Simulation summary

According to DFT (PBE), TaNbC2 [P-6m2, hexagonal] (-1.2% biaxial strain in the (10-10) plane) has a V/N of 11 A^3/atom.
At the MACE-MPA-0 (machine-learned potential) level, BaZnCd2O4 [P4/mmm] shows a V/N of 16 A^3/atom.
According to DFT (PBEsol), GaTaCGe [P3m1, trigonal] (at 1.5 GPa) has a V/N of 16 A^3/atom.
At the MACE-MPA-0 (machine-learned potential) level, BeSe [Fm-3m] shows a V/N of 14 A^3/atom.
At the DFT (PBE) level, Mn6Ti2C5 [R-3m] shows a V/N of 10 A^3/atom.
At the DFT (PBE) level, CdZnSe2 [P3m1] shows a V/N of 26 A^3/atom.
According to RPBE, Hg2Zn2S3Se [P3m1, trigonal] has a V/N of 26 A^3/atom.
At the DFT-LDA level, BiSbSe2Te [R3m, rhombohedral] (+0.75% biaxial strain in the (0001) plane) shows a V/N of 28 A^3/atom.